First-principles data

1. Mg5Pd6Sn [P2/m], point defect Zn_{Pd} (next to 7 Mg, 6 Pd and 1 Sn), 1-in-12 replacement: r2SCAN average DOS within approximately ±0.4 eV of the Fermi level 0.338 states/eV per atom
2. ZnGa3Al12 [P4/mmm], neutral Al-on-Ga antisite (site 1 of 2), 32-atom cell: r2SCAN+D3(BJ) average DOS within approximately ±0.4 eV of the Fermi level 0.380 states/eV per atom
3. Nb3MoCu2Al6 [P3m1]: r2SCAN average DOS within approximately ±0.4 eV of the Fermi level 0.308 states/eV per atom, energy relative to the composition-weighted average of Nb2CuAl3 and Mo2CuAl3 in their P63/mmc forms -11.13 meV atom⁻¹
4. Mg4RhAu2Ag [R-3m], point defect Sn_{Mg} (next to 3 Ag, 4 Au, 6 Mg and 1 Rh), 1-in-16 replacement: MS0 average DOS within approximately ±0.4 eV of the Fermi level 0.299 states/eV per atom